We ran r2SCAN meta-GGA on CuZrHf (213) (P4/nmm) and found that its vacuum work function is 3.7 eV.